Computed values

GGA-PBE predicts that Ag2Ni2Cd3Sn3 intermetallic (space group #6) has a mean interatomic distance between silver and its 10 nearest neighbouring atoms of 2.920 Å.